First-principles data

CaMg2Ir (Cmcm) by HSE12s -> calculated band gap 0.00 eV